Calculated properties

gas-phase reaction Mo(CO)5 → Mo(CO)4 + CO
functional: r2SCAN-D4//PBE0-D3(BJ)
remark: this method missed its lab check
DH_298 (bond dissociation enthalpy): 167.2 kJ mol⁻¹

the gas-phase reaction VI3 → VI2 + I
functional: ωB97M(2)//PBE0-D3(BJ)
DH_298 (bond dissociation enthalpy): 209.8 kJ mol⁻¹